MnSb2S4 in P-1 was studied in PBEsol+SOC (remark: not the ground state), where its highest spin moment of any atom equals 4.237 Bohr magnetons and its maximum absolute site-resolved orbital moment m_orb equals 0.004 Bohr magnetons.
As measured, UOSe (P4/nmm) has an ordered moment of 2.2 μB (for U, 4.2 K). uranium oxide selenide in P4/nmm was studied in MS0, where its highest spin moment of any atom equals 2.067 Bohr magnetons.
When KCrS2 (R-3m) is measured, the ordered moment is 3.04 μB (for Cr, powder neutron diffraction). Within GGA-PBEsol, potassium chromium disulfide in P-3m1 is found to have a highest spin moment of any atom of 2.737 Bohr magnetons.
Within r²SCAN, H4FeO2Br2 in C2/m is found to have a highest spin moment of any atom of 3.493 Bohr magnetons.
Within DSH, a neutral Ca vacancy in Ca3InN3 in P63/m (28-atom cell) (remark: doubtful: differences from other cells or methods may come from unequal k-meshes, smearings or other settings) is found to have a highest spin moment of any atom of 0.626 Bohr magnetons.
Sc substituting for Zn (site 2 of 2) in Zn3Ta2O8 in C2/c (1 in 6) was studied in HSE (remark: doubtful: the result may have an error that comes from the set-up or the analysis), where its highest spin moment of any atom equals 0.262 Bohr magnetons.
Within r²SCAN, SrCuO6I(11-20) surface in P312 (d_slab = 5.1 Å) is found to have a highest spin moment of any atom of 0.000 Bohr magnetons.
Within r2SCAN+rVV10, KLiMnCl6(11-20) surface in P312 (d_slab = 6.2 Å) is found to have a highest spin moment of any atom of 3.648 Bohr magnetons.
Within r2SCAN+rVV10, CsCrTe2(11-20) surface in R-3m (d_slab = 4.1 Å) is found to have a highest spin moment of any atom of 3.412 Bohr magnetons.
Na3VBr6 in C2 was studied in HLE17, where its highest spin moment of any atom equals 2.075 Bohr magnetons.
Within r²SCAN, Ga2V2O7(110) surface in C2/m (d_slab = 9.7 Å) is found to have a highest spin moment of any atom of 1.321 Bohr magnetons.
Within optB88-vdW, MgFePO5 in P1 is found to have a highest spin moment of any atom of 3.643 Bohr magnetons.